Computed values

Calculations on rubidium dititanate (Rb2Ti2O5) (C2/m) with r2SCAN yield a Ti quadrupolar coupling magnitude of 10.3 MHz and a highest NQR transition frequency for Ti of 2.18 MHz. Calculations on Mg14AlBi (Amm2) with r2SCAN yield a Bi quadrupolar coupling magnitude of 117 MHz and a highest NQR transition frequency for Bi of 19.1 MHz. Calculations on MgMn2RuC (P4/mmm) with r2SCAN yield a Mn quadrupolar coupling magnitude of 70.4 MHz, a highest NQR transition frequency for Mn of 19.6 MHz, a main component Vzz of the EFG tensor at Ru of -11.8 ×10²¹ V/m², a Ru-site field-gradient asymmetry parameter of 0.00, a Ru quadrupolar coupling magnitude of 131 MHz and a highest NQR transition frequency for Ru of 39.4 MHz. With r2SCAN, we obtain for LiCoS2 (P-3m1) a Co quadrupolar coupling magnitude of 20.8 MHz, a highest NQR transition frequency for Co of 4.46 MHz, a main component Vzz of the EFG tensor at S of -2.95 ×10²¹ V/m², a S-site field-gradient asymmetry parameter of 0.00, a S quadrupolar coupling magnitude of 4.96 MHz and a highest NQR transition frequency for S of 2.48 MHz.